First-principles data

CaFeF$_{6}$ (space group No. 5) was studied in r2SCAN+U (remark: the magnetic order is undecided), where its magnetic moment per atom equals 0.50 Bohr magnetons per atom.
Within r2SCAN meta-GGA, KAuSe$_{2}$ (space group No. 71) is found to have a magnetic moment per atom of 0.00 Bohr magnetons per atom.
Within r2SCAN meta-GGA, Ba$_{4}$OSeI$_{4}$ (space group No. 23) is found to have a magnetic moment per atom of 0.00 Bohr magnetons per atom.
Within r2SCAN+U, CdCoO3 (space group P-1) is found to have a magnetic moment per atom of 0.00 Bohr magnetons per atom.
hexagonal GaTe was studied in r2SCAN+rVV10, where its magnetic moment per atom equals 0.00 Bohr magnetons per atom.
Within r2SCAN meta-GGA, LaReOs$_{3}$As$_{12}$ (space group No. 148) is found to have a magnetic moment per atom of 0.10 Bohr magnetons per atom.
CsAuS (space group No. 63) was studied in r2SCAN+rVV10, where its magnetic moment per atom equals 0.00 Bohr magnetons per atom.
Within r2SCAN+rVV10, Mn2PtGa2 (space group Cmmm) is found to have a magnetic moment per atom of 0.00 Bohr magnetons per atom.